Simulation summary

We ran DFT-PBE on GdZnPb (P6_3/mmc) and found that its mass density is 9.610 g/cm3, its mean NN distance is 2.995 Å, its cell length a is 4.884 Å, its c-axis lattice parameter is 7.190 Å and its mean Zn-site bond distance (CN = 3) is 2.820 Å.

When a 2D form of ordered In0.75Ga0.25S (-0.5% in-plane biaxial strain) is calculated with DFT-PBE (remark: doubtful), the VBM depth below vacuum is 6.43 eV.